Computed values

At the MS-PBEl level, TaCoAg2Al4 [P4/mmm] (remark: doubtful: it includes the strain energy of another functional's geometry) shows a formation energy per atom of -0.2 eV atom⁻¹.

According to r²SCAN, VAsSiO [Pmma, #51] (remark: doubtful) has a formation energy per atom of -0.8 eV atom⁻¹.